LAK on r2SCAN geometries run on a-In2O3, In atom (bonded to 6 O; 3.41 Å from the defect) at an O vacancy (charge 0; the missing O was bonded to 4 In; nearest metals In at 2.0 Å, In at 2.1 Å, In at 2.3 Å, In at 2.8 Å and In at 3.4 Å) (remark: such values missed their lab check, which had only other elements; a learned potential made the glass; the structure isn't a minimum in HSE06; it may ionize in a larger cell) finished: quadrupole coupling C_Q of ¹¹⁵In = -178 MHz
r2SCAN run on amorphous In-Zn mixed oxide with a molar In-to-Zn ratio of 2:1, In atom (bonded to 4 O and 1 H; to 4 O without the defect; 2.07 Å from the defect) at an O vacancy holding one H (charge -1; as H on metal; the missing O was bonded to 3 In; nearest metals In at 1.7 Å, In at 2.3 Å, In at 2.5 Å, In at 3.0 Å and In at 3.0 Å) (remark: such values missed their lab check, which had only other elements; a learned potential made the glass; the structure isn't a minimum in HSE06; it may ionize in a larger cell; metals trap two of the electrons, and in HSE06 such forms are almost never as stable as charge +1) finished: quadrupole coupling C_Q of ¹¹⁵In = 252 MHz, field-gradient asymmetry η = 0.74
r2SCAN run on amorphous In-Zn mixed oxide with a molar In-to-Zn ratio of 1:2, In atom (bonded to 5 O; 2.32 Å from the defect) at an O vacancy (charge +2; the missing O was bonded to 2 In and 1 Zn; nearest metals In at 2.1 Å, Zn at 2.2 Å, In at 2.3 Å, Zn at 2.6 Å and Zn at 3.2 Å) (remark: such values missed their lab check, which had only other elements; a learned potential made the glass) finished: quadrupole coupling C_Q of ¹¹⁵In = -305 MHz, field-gradient asymmetry η = 0.04
r2SCAN run on a-InGaZnO4, In atom (bonded to 6 O and 1 H; to 6 O without the defect; 2.08 Å from the defect) at an O vacancy with one H 4.2 Å away (charge -1; as H on metal; the missing O was bonded to 2 In, 1 Ga and 1 Zn; the metals nearest to the vacant site are In at 1.6 Å, In at 2.0 Å, Zn at 2.2 Å, Ga at 3.3 Å and Ga at 3.4 Å) (remark: such values missed their lab check, which had only other elements; a learned potential made the glass; metals trap two of the electrons, and in HSE06 such forms are almost never as stable as charge +1) finished: quadrupole coupling C_Q of ¹¹⁵In = -145 MHz, field-gradient asymmetry η = 0.79